Computed values

Within r²SCAN, copper gold selenide (CuAuSe4) in P2_1/m is found to have an elastic constant (C44) of 26.5 GPa, an elastic constant (C55) of 22.8 GPa, an elastic constant (C66) of 26.2 GPa, an elastic constant (C15) of 1.2 GPa, an elastic constant (C25) of 2.3 GPa and an elastic constant (C35) of 14.6 GPa. Within r²SCAN, the W-Pt-Al compound WPt12Al3 in P4/mmm is found to have an elastic constant (C11) of 355 GPa, an elastic constant (C12) of 202 GPa, an elastic constant (C13) of 199 GPa, an elastic constant (C33) of 349 GPa, an elastic constant (C44) of 111 GPa and an elastic constant (C66) of 122 GPa.